We ran r²SCAN+rVV10 with HSE06 band edges on Fm-3m Pt(100) on Ia-3 Lu2O3(110), fit 3 (remark: this method failed a lab check: a barrier's change between two metals on one substrate) and found that its electron barrier is 3.19 eV and its hole barrier is 2.52 eV.
We ran r²SCAN+rVV10 with HSE06 band edges on a cubic Ir (110) contact to cubic GaAs (110) (remark: this method failed a lab check: a barrier's change between two metals on one substrate) and found that its electron barrier is 0.589 eV and its hole barrier is 0.716 eV. In experiments on Ir on GaAs, the Schottky barrier for electrons is 0.9 eV (film, 1e+16 carriers per cm³, MOCVD-grown GaAs, metal deposited in UHV, I-V).
We ran r²SCAN+rVV10 with HSE06 band edges on a monoclinic NbSb<sub>2</sub> (20-1) contact to rhombohedral AgScO<sub>2</sub> (01-12) (remark: this method failed a lab check: a barrier's change between two metals on one substrate) and found that its electron barrier is 1.18 eV and its hole barrier is 2.34 eV.
We ran r²SCAN+rVV10 with HSE06 band edges on a rock-salt NdTe (100) contact to cubic CaO (100) (remark: this method failed a lab check: a barrier's change between two metals on one substrate; 4f levels left out) and found that its electron barrier is 1.33 eV and its hole barrier is 3.98 eV.
We ran r²SCAN+rVV10 with HSE06 band edges on a hexagonal TiSe (10-10) contact to rhombohedral InSe (0001) (remark: this method failed a lab check: a barrier's change between two metals on one substrate) and found that its electron barrier is -0.345 eV and its hole barrier is 1.47 eV.
When a hexagonal AuSn (10-10) contact to α-B<sub>6</sub>O (10-11) is calculated with r²SCAN+rVV10 with HSE06 band edges (remark: this method failed a lab check: a barrier's change between two metals on one substrate), the electron barrier is 1.80 eV and the hole barrier is 1.00 eV.
When a fcc Ag (100) contact to hexagonal GdInO<sub>3</sub> (10-10) is calculated with r²SCAN+rVV10 with HSE06 band edges (remark: this method failed a lab check: a barrier's change between two metals on one substrate; 4f levels left out), the electron barrier is 0.848 eV and the hole barrier is 2.69 eV.
When P4/mmm TiAl(001) on I4/mmm Ba2ZrO4(001) is calculated with r²SCAN+rVV10 with HSE06 band edges (remark: this method failed a lab check: a barrier's change between two metals on one substrate), the electron barrier is 0.162 eV and the hole barrier is 4.45 eV.
We ran r²SCAN+rVV10 with HSE06 band edges on an orthorhombic Y<sub>3</sub>Ge<sub>5</sub> (010) contact to trigonal CaCd<sub>2</sub>P<sub>2</sub> (0001) (remark: this method failed a lab check: a barrier's change between two metals on one substrate) and found that its electron barrier is 0.774 eV and its hole barrier is 0.845 eV.
We ran r²SCAN+rVV10 with HSE06 band edges on a bcc Nb (110) contact to L-Mg<sub>2</sub>NF (001), coincidence cell 4 (remark: this method failed a lab check: a barrier's change between two metals on one substrate) and found that its electron barrier is 1.21 eV and its hole barrier is 2.46 eV.
When a hexagonal Zr (0001) contact to trigonal Tm<sub>2</sub>O<sub>2</sub>S (0001) is calculated with r²SCAN+rVV10 with HSE06 band edges (remark: this method failed a lab check: a barrier's change between two metals on one substrate; 4f levels left out), the electron barrier is 0.763 eV and the hole barrier is 3.37 eV.
We ran r²SCAN+rVV10 with HSE06 band edges on a fcc Pt (100) contact to cubic SrO (100) (remark: this method failed a lab check: a barrier's change between two metals on one substrate) and found that its electron barrier is 2.73 eV and its hole barrier is 2.05 eV.